We ran r2SCAN meta-GGA on CaYCo2Al [Imm2] and found that its average DOS within approximately ±0.2 eV of the Fermi level is 0.711 states/eV per atom, its arithmetic mean of the Voigt and Reuss shear moduli is 35.39 GPa, its Hill-averaged Young's modulus is 92.95 GPa, its Poisson's ratio (Hill) is 0.313, its polycrystalline longitudinal sound velocity is 5.159 km s⁻¹ and its transverse acoustic velocity v_T in polycrystalline form is 2.690 km s⁻¹.

We ran MS1 on Ti2TaVN2 [P4mm] and found that its average DOS within approximately ±0.2 eV of the Fermi level is 0.469 states/eV per atom.